First-principles data

[TASK] near-interface arsenic vacancy in the Al₂O₃/Ga-terminated GaAs(001) stack, site 4.7 Å inside GaAs from interface 1, where the upper (001) face of GaAs, terminated by cations, meets Al₂O₃, with 4 Ga nearest neighbours (remark: one site in one model; a metastable level in HSE06; the defect moves or rebonds away from this site; the same calculation in HSE06 missed its lab check): transition level above valence band of GaAs (-1/-2) = 0.88 eV, transition level above valence band of GaAs (-2/-3) = 0.65 eV